Simulation summary

Compound; Space group; Method; Remark; net magnetization [μB/atom]
tetragonal AsRh₃Sr; P4mm, #99; DFT (PBE); -; 0.0
orthorhombic BaBr₄In₂; Pmn2₁, #31; r2SCAN+rVV10; -; 0.0
Sn4Bi3; R-3m; r2SCAN+rVV10; -; 0.0
H5O2F; C2; r2SCAN+rVV10; -; 0.0
cubic LiS₂Sb; Fd-3m, #227; r2SCAN+rVV10; -; 0.0
monoclinic Br₂NbO₄Ta; Pm, #6; HSE06+D3; -; 0.0
rhombohedral Br₉Cs₃Ge₂Mg; R3m, #160; r2SCAN meta-GGA; -; 0.0
triclinic F₆In₃Ta; P-1, #2; r2SCAN meta-GGA; -; 0.0
wolframite-type MgMoO₄; P2/c, #13; HSE06 hybrid DFT; -; 0.0
tetragonal B₄V₃; P-4m2, #115; r2SCAN meta-GGA; -; 0.0
tetragonal AgInSe₄Si; I-4, #82; r2SCAN meta-GGA; -; 0.0
monoclinic NaNbO₅Si; Cc, #9; r2SCAN meta-GGA; -; 0.0
orthorhombic BNaO₂; Pnma, #62; r2SCAN meta-GGA; -; 0.0
trigonal BaNi₂P₂Sr; P-3m1, #164; r2SCAN meta-GGA; the magnetic order is undecided; 0.0
cubic GeIrLi₂; F-43m, #216; r2SCAN meta-GGA; -; 0.0
BaSiN2; C2/c; r2SCAN meta-GGA; -; 0.0
cubic AlNb₁₂Sb₂Si; Fm-3, #202; DFT (PBEsol); -; 0.0
tetragonal B₂MoRe; I4₁md, #109; r2SCAN meta-GGA; -; 0.0
cubic AuInLiMg; F-43m, #216; DFT (PBEsol); -; 0.0
hexagonal InNa₂Sn; P-6m2, #187; r2SCAN+rVV10; -; 0.0
tetragonal Cd₄In₆Rb₃; I4/mmm, #139; r2SCAN+rVV10; -; 0.0
monoclinic BF₄NO; Cm, #8; optB86b-vdW; -; 0.0
rhombohedral CsS₂Y; R-3m, #166; r2SCAN meta-GGA; -; 0.0
orthorhombic BHY; Cmcm, #63; r2SCAN+rVV10; -; 0.0